First-principles data

AgPd4Ca5 [P4/mmm], (101) face, 13.7 Å thick film; r²SCAN; D(E) averaged from about 0.2 eV below to about 0.2 eV above E_F 0.444 states/eV per atom
Cd3ZnS3Se [Cm]; r²SCAN; volume per atom 24.7 Å3/atom
AlNb12Si5C6 [P-62m]; WC (remark: doubtful: it includes the strain energy of another functional's geometry); excess enthalpy over a mechanical mixture of P63/mmc Nb2AlC and P63/mmc Nb2SiC 6.563 meV atom⁻¹
SnAu3In [Pmmn]; PET-OMat-S (machine-learned potential); G_Hill 11.93 GPa; VRH Young's modulus 33.84 GPa; ν_H 0.418; longitudinal sound speed in the polycrystalline material 2.605 km/s; transverse sound velocity v_t of the polycrystalline aggregate 0.979 km/s; Θ_D (elastic) 118.0 K
aluminum tetraoxycarbide [Cmc21], S_O center (site 2 of 3), with 6.25% sulfur; HSE12; calculated largest eigenvalue gap in the neighborhood of the Fermi level 3.664 eV; calculated HOMO-LUMO energy gap ΔE_HL 3.664 eV
Cd3MgS3Se [Cm], (010) face, 8.3 Å thick film; HSE; calculated energy gap 2.90 eV
Co2Ru10MoTa3 [I4/mmm]; GGA-PBEsol; formation energy -0.14 eV per atom
Fe6WMoSi4 [I4/mmm]; r²SCAN; formation energy -0.11 eV per atom
VMn2S4 [C2/m], (001) face, 10.4 Å thick film; GGA-PBEsol; net magnetic moment μ 0.78 μB per atom
Pb2CdBeAs4 [I-42m]; HSE (remark: doubtful: it includes the strain energy of another functional's geometry); formation energy -0.07 eV per atom
LiBa2AlS4 [P21/m]; r²SCAN; hole eff. mass (directional harmonic avg.) 0.816 m_0
lithium niobate-type zinc metagermanate, Te_Zn center, 1 of 8 replaced; SOGGA; calculated largest eigenvalue gap in the neighborhood of the Fermi level 1.181 eV; calculated HOMO-LUMO energy gap ΔE_HL 1.181 eV